Calculated properties

Ti2Ru [Cmcm], (010) surface, t_film = 13.2 Å
functional: HISS
theoretical bandgap energy: 0.00 eV

ordered Zr0.5Ti0.5AsTe [Imm2], (100) surface, t_film = 5.4 Å
functional: HSE06 hybrid DFT
theoretical bandgap energy: 0.00 eV

La2YLuO6 [R3]
functional: DSH
theoretical bandgap energy: 6.55 eV

GaAlSe3 [Cmc2_1]
functional: GW (G₀W₀@r2SCAN)
theoretical bandgap energy: 2.92 eV

Mo2Ru3Ni [P3m1], (11-20) surface, 4.1 Å film
functional: DFT (PBEsol)
theoretical bandgap energy: 0.00 eV

ordered TiIn0.5Al0.5 [P4/mmm]
functional: HSE06 hybrid DFT
theoretical bandgap energy: 0.00 eV

CdAt2 [P-3m1]
functional: HLE16
theoretical bandgap energy: 2.47 eV

AuNiSb [F-43m], (110) surface, t_film = 8.5 Å
functional: HSE06 hybrid DFT
theoretical bandgap energy: 0.00 eV

SrLa4Ag5 [P4/mmm], (110) surface, t_film = 10.7 Å
functional: HSE06 hybrid DFT
theoretical bandgap energy: 0.00 eV

Ti2Te [I4/mmm], (110) surface, 12.3 Å film
functional: HISS
theoretical bandgap energy: 0.00 eV

HfTiCu [I4mm], (110) surface, t_film = 10.7 Å
functional: HSE06 hybrid DFT
theoretical bandgap energy: 0.00 eV

HfW3C4 [C2/m], (010) surface, t_film = 4.7 Å
functional: HSEsol+SOC
theoretical bandgap energy: 0.00 eV